Measurements on AgInS2 (I-42d) find a band gap of 1.9 eV (chalcopyrite, direct, at unspecified low temperature, electroreflectance).
Q: What does PBE0-1/3 give for chalcopyrite silver indium sulfide (I-42d)?
A: The computed minimum direct band gap is 2.786 eV.

Measurements on CdSnAs2 (I-42d) find a band gap of 0.26 eV (chalcopyrite, 298 K).
Q: What does sX-LDA give for chalcopyrite cadmium tin arsenide?
A: The computed minimum direct band gap is 0.156 eV.